Computed values

compound  space group  case  functional  remark  result  experiment
tetragonal In3As2Sb  I-4m2, no. 119  (100)-oriented surface, thickness t = 8.8 Å  DFT (PBEsol)  -  valence band maximum below the vacuum level 4.7 eV  -
tetragonal BaPtSi3  I4mm, no. 107  C_i^{0} defect, 25-atom supercell  DFT (r2SCAN)  -  largest displacement magnitude among host-lattice atoms 0.458 Å  -
monoclinic Al3In3Ga2P2As6  Pm, no. 6  -  hybrid DFT (HSE06)  doubtful: it includes the strain energy of another functional's geometry  E_mix (ref. In3GaPAs3 and Al3GaPAs3, both Pm) 8.181 meV/atom  -
MoSeTe  R3m  sheet, 1 layer  DFT (r2SCAN)  -  calculated energy gap 1.5 eV  -
trigonal Y2Ga4ScAlN8  P3m1, no. 156  -  PET-MAD-S 1.6 (machine-learned potential)  -  bulk modulus 151 GPa  -
monoclinic GeSi3O8  P2/m, no. 10  V_Si^{0} defect (site 1 of 2), 48-atom supercell  DFT (PBEsol)  doubtful: the moment doesn't fit the electron count, so bands are partly filled on this k-mesh  total magnetization of the cell 3.031 Bohr magnetons; largest local spin magnetic moment μ_spin 0.367 Bohr magnetons  -
orthorhombic CaSnTa2O7  Imma, no. 74  -  DFT (PBEsol)  -  hole conductivity effective mass (directional harmonic mean) 0.880 m_e  -
trigonal In2GaSb3  P3m1, no. 156  -  r2SCAN+D4  -  density of electronic states g(E) within roughly 0.4 eV on either side of the Fermi level 0.055 states/eV per atom  -
zinc-blende CdS  -  (110)-oriented surface, thickness t = 8.4 Å  HSE06@PBE  -  calculated energy gap 2.5 eV  bulk CdS (sphalerite, F-43m): band gap 2.42 eV (298 K)
orthorhombic HfSnO4  Cmmm, no. 65  N_O defect (next to 2 Hf and 1 Sn), 25% N doping, -0.8% biaxial strain in the (010) plane ({110} in the parent tetragonal cell)  DFT (PBEsol)  -  total magnetization of the cell 1 Bohr magnetons; largest local spin magnetic moment μ_spin 0.530 Bohr magnetons  -
hexagonal Rb6PAs  P-6m2, no. 187  -  DFT (PBE)  -  lattice parameter a 6.102 Å; lattice parameter c 10.75 Å; D_calc 2.964 g/cm^3; avg. NN distance rNN 3.521 Å; minimum interatomic distance 3.498 Å  -
WGeSi  -  (010) thin film, film thickness ca. 8 Å, Miller indices {001} referred to the underlying tetragonal lattice  DFT-LDA  -  calculated energy gap 0.0 eV  -
HfZr2TiN4  P2/m  neutral Ti-on-Hf antisite, 32-atom cell, from the pure elements  PET-MAD-S 1.6 (machine-learned potential)  -  ΔEf 0.1 eV  -
AgGaS2  -  (110) thin film, roughly 8 angstroms thick, using the ordered phase's crystallographic axes  DFT (r2SCAN)  -  electron affinity 4.1 eV  -
monoclinic BiSbS3  Cm, no. 8  2D sheet, 2 monolayers  vdW-DF-cx  doubtful  electron affinity 5.0 eV  -
monoclinic NiBi2  C2/m, no. 12  (001)-oriented surface, thickness t = 10.9 Å  DFT (PBEsol)  -  vacuum work function 4.1 eV  -
tetragonal Fe2PtNi3  P4/mmm, no. 123  (110)-oriented surface, thickness t = 3.6 Å  WC  -  vacuum work function 4.6 eV  -
orthorhombic YSc2N3  Immm, no. 71  (010)-oriented surface, thickness t = 6.9 Å  DFT (PBEsol)  -  surface energy γ 1.2 J m⁻²  -
MnFe3Co2Ni10  Pmm2  far pair  DFT (PBEsol)  -  density of electronic states g(E) within roughly 0.4 eV on either side of the Fermi level 0.900 states/eV per atom; spin polarisation near the Fermi level -30.32 %; total magnetization of the cell 20.28 Bohr magnetons; largest local spin magnetic moment μ_spin 2.846 Bohr magnetons  -
rhombohedral SnGe  R-3m, no. 166  (0001)-oriented surface, 7.1 Å film with H-terminated surfaces  DFT-LDA  doubtful: it includes the strain energy of another functional's geometry  surface formation energy with respect to the bulk and H2 molecules 0.402 J m⁻²  -
rhombohedral Si5GeSn4  R3m, no. 160  P_Si defect (site 4 of 5), 6.67% P substitution  DFT (PBEsol)  doubtful  density of electronic states g(E) within roughly 0.4 eV on either side of the Fermi level 0.149 states/eV per atom  -
trigonal SrCdSnH2  P3m1, no. 156  (11-20)-oriented surface, thickness t = 11.9 Å  DFT (PBEsol)  -  valence band maximum below the vacuum level 4.3 eV  -
Nb2C  -  (100) thin film, approx. thickness 11 Å, W instead of the outermost Nb  DFT-LDA  -  vacuum work function 4.4 eV  -
monoclinic LiSc  C2/m, no. 12  -  DFT (PBEsol)  -  density of electronic states g(E) within roughly 0.4 eV on either side of the Fermi level 1.332 states/eV per atom; free-carrier plasma energy averaged over all directions 2.580 eV; orientation-averaged ρλ product 13.94 10⁻¹⁶ Ω m²; ΔE_mix vs. P63/mmc Sc and P63/mmc Li 218.4 meV/atom  -